{"formula": "β-Si3N4", "sg": "P63/m", "case": "C on N's site next to interstitial O, charge 0, spin 1/2, on the N site with 3 Si at a mean 1.74 Å, about Cs symmetry, nucleus: N with 3 Si at 1.72 to 1.75 Å, 2.61 Å from the atom with the most spin, mean of 2 alike", "xc": "r2SCAN on HSE06 geometries", "quadrupole coupling eQVzz/h of ¹⁴N [MHz]": -2.48, "net spin on the atom (in its Voronoi cell) [electrons]": 0.007}
{"formula": "wurtzite GaN", "sg": "P6₃mc", "case": "complex formed by a Fe-on-Ga substitution and a Ga-site vacancy, charge -2, spin 3, about C1 symmetry, nucleus: N with 3 Ga at 1.92 to 1.93 Å, 3.88 Å from the atom with the most spin", "xc": "r2SCAN on HSE06 geometries", "quadrupole coupling eQVzz/h of ¹⁴N [MHz]": 3.58, "net spin on the atom (in its Voronoi cell) [electrons]": 0.785}